Calculated properties

OsBiSe (P21/c), (010) surface, 6.4 Å film by rev-vdW-DF2 (remark: doubtful: it includes the strain energy of another functional's geometry) → specific surface energy 1.0 J/m²
Ag2CuIn4 (C2/m), (001) face, 5.4 Å film by DFT-LDA (remark: doubtful: it includes the strain energy of another functional's geometry) → specific surface energy 0.8 J/m²
SnTa8 (I4/mmm), (100) face, 19.6 Å film by BEEF-vdW (remark: doubtful: it includes the strain energy of another functional's geometry) → specific surface energy 3.0 J/m²
Rh2SnTi (I4/mmm), (100) face, 8.2 Å film by PET-MAD-S 1.6 (machine-learned potential) → specific surface energy 1.8 J/m²
CuPd2Pt (Cmcm), (001) face, 5.7 Å film by EAM (force field) → specific surface energy 1.9 J/m²
ScTaO4 (scandium tantalate) (Pmn2_1), (100) face, 5.9 Å film by GGA-PBEsol → specific surface energy 0.5 J/m²
GeMnSr (P4/nmm), (100) face, 6.0 Å film by HSE (remark: doubtful: it includes the strain energy of another functional's geometry) → specific surface energy 1.1 J/m²
InN6Sc2Y3 (Cmmm), (010) face, 7.1 Å film by GAM (remark: doubtful: it includes the strain energy of another functional's geometry) → specific surface energy 0.9 J/m²
FrVTe2 (C2/c), (001) surface, 11.3 Å film by r2SCAN+D3(BJ)-ATM (remark: doubtful: it includes the strain energy of another functional's geometry) → specific surface energy 0.4 J/m²
KBS2 (potassium metathioborate) (R-3c), (11-20) face, 7.8 Å film by HSE → specific surface energy 0.2 J/m²
Sb2SnSr2 (P4/mbm), (100) face, 4.1 Å film by PET-OMAD-S (machine-learned potential) → specific surface energy 0.5 J/m²
ordered In0.8Ga0.2Te0.8Se0.2 (Imm2), (100) face, 4.3 Å film by r²SCAN → specific surface energy 0.3 J/m²